DFT results

crystal; space group; theory; remark; formation energy [eV/atom]
BaTiNiAs2; I-4m2; SCAN; doubtful: it includes the strain energy of another functional's geometry; -1.0
Ti3CuRh2; P4/mmm; PET-OMat-S (machine-learned potential); -; -0.5
Sb3Te2; R-3m; LDA; -; 0.0
CsRbLi4Cl6; C2/m; PBEsol; -; -1.9
AlTaPt2; Pmm2; PBEsol; -; -0.7
VFeBi; P63/mmc; LDA; doubtful; 0.4
CsK2Br3; P-3m1; LDA; doubtful: it includes the strain energy of another functional's geometry; -2.0
KLiAgVTe4; I-4; SCAN+rVV10; -; -0.5
ordered Li0.5K0.5AlS2; I-4; PBEsol; -; -1.2
NbV2Si6; C222; r2SCAN; -; -0.5
ScZrCu2; P4mm; LDA; -; -0.1
Fe4Al3Ge; P4/mmm; PBEsol; -; -0.3
BeZr; Cmcm; SCAN; -; -0.1
Ta2WRu; Fm-3m; rSCAN; -; -0.3
Sc3ZnN; Pm-3m; PET-OMAD-S (machine-learned potential); -; -1.1
SrAl2S4; I422; PBEsol; -; -1.5
MgAg2SnTe4; I-42m; SevenNet-l3i5 (machine-learned potential); -; -0.3
Cs3KRb2Au3F3; Cm; r2SCAN; -; -1.5
Sc3SiC; Pm-3m; PBEsol; -; -0.8
Ti2N2S; P-3m1; LDA; -; -1.7
Ba2Ca4Sr3Mg3; C2/m; PET-MAD-S 1.6 (machine-learned potential); -; 0.0
TaV2C; P63/mmc; r2SCAN; -; -0.3
ordered Sn0.9Si0.1; I-4; MACE-MPA-0 (machine-learned potential); -; 0.0
ZrTi7C2N2; Imm2; PET-MAD-S 1.6 (machine-learned potential); -; -1.1
ordered BeCd0.5Hg0.5S2; I-4; WC; doubtful: it includes the strain energy of another functional's geometry; -0.7
Pd2AuCu; P4/mmm; r2SCAN; -; -0.1
HfSn3S4Se4; P3m1; r2SCAN+D3(BJ); -; -0.8
Cd3HgZn2Te6; P3m1; PBEsol; -; -0.3
ScGaO3; R-3c; r2SCAN; -; -2.8
ordered CsGaBr2.5Cl0.5; P1; PBEsol; -; -1.4
V6CuPd; Pm-3; SevenNet-0 (machine-learned potential); -; 0.0
In3BN2P2; Pm; optB86b-vdW; doubtful: it includes the strain energy of another functional's geometry; 0.0